DFT results

Calculations on the Si hop via Si1+–Si1+–O at the (110) Si/SiO2 interface (model A, strain ε = -0.3%, entry 61, d_Si–Si = 2.31 Å, θ_Si–O–Si = 150°) with PET-MAD (a learned potential) yield an energy difference for the hop (final minus initial) of -2.26 eV. With HSE06 (CP2K, on a learned potential's structure), we obtain for O migration along the Si⁰–Si²⁺–O path at the Si(001)/SiO2 interface under +3.0% strain (model A, entry 30, Si–Si bond length 2.39 Å, Si–O–Si angle 141°) an energy difference for the hop (final minus initial) of 5.21 eV.